## Cs₅GdS₄ (P-42c)
PBE results
density: 3.51 g/cm³
energy above competing phases: 59 meV/atom
cohesive energy: 3.25 eV/atom

## SOCl₂·H₂O (P2₁)
r2SCAN results
density: 1.80 g/cm³
energy above competing phases: 47 meV/atom
cohesive energy: 3.08 eV/atom

## LiGaVO₄ (C2)
r2SCAN results
density: 4.48 g/cm³
cohesive energy: 5.26 eV/atom

## MgFeO₂ (I4₁/a)
r²SCAN+U results
density: 4.76 g/cm³
energy above competing phases: 16 meV/atom

## Cu₂InS₃ (Cc), non-spin-polarized
r²SCAN+rVV10 results
density: 4.79 g/cm³
cohesive energy: 3.88 eV/atom
states at Fermi level: 0.474 per eV per atom

## ScMgNi₂Al₄ (Amm2)
r2SCAN results
density: 3.91 g/cm³
cohesive energy: 4.21 eV/atom
states at Fermi level: 0.372 per eV per atom

## RbVSe₂ (Fddd)
PBEsol results
density: 4.19 g/cm³
states at Fermi level: 0.64 per eV per atom

## CsAs4O6Cl (P6/mmm)
r²SCAN+rVV10 results
density: 4.16 g/cm³
energy above competing phases: -21 meV/atom
cohesive energy: 4.11 eV/atom

## PrZn₃ (Pnma)
PBE results
density: 6.98 g/cm³
energy above competing phases: 4 meV/atom
states at Fermi level: 0.79 per eV per atom

## Sc₅Sn₃ (Pbam)
r2SCAN results
density: 5.02 g/cm³
energy above competing phases: 100 meV/atom
cohesive energy: 4.39 eV/atom
states at Fermi level: 0.73 per eV per atom

## Y₂Hf₅O₁₃ (P1)
PBE results
density: 8.72 g/cm³
energy above competing phases: 22 meV/atom
cohesive energy: 7.54 eV/atom

## hexagonal LaPO₄
PBE results
density: 3.91 g/cm³
energy above competing phases: -135 meV/atom
cohesive energy: 6.38 eV/atom
measured: LaPO4 (monazite, P21/c): density = 5.08 g/cm³ (calculated from cell)

## LiYb₂ZnSnSb (P3m1), non-spin-polarized
r2SCAN results
density: 7.85 g/cm³
cohesive energy: 2.95 eV/atom
states at Fermi level: 0.35 per eV per atom

## CaTi₂O₄ (I4₁22)
r2SCAN results
density: 4.07 g/cm³
energy above competing phases: 113 meV/atom
cohesive energy: 6.41 eV/atom

## Pa₂Mo₂O₁₁ (R-3m)
r2SCAN results
density: 4.35 g/cm³
energy above competing phases: 14 meV/atom

## Sr₂CuO₂Br (R-3m)
PBE results
density: 4.25 g/cm³
energy above competing phases: -40 meV/atom
cohesive energy: 4.48 eV/atom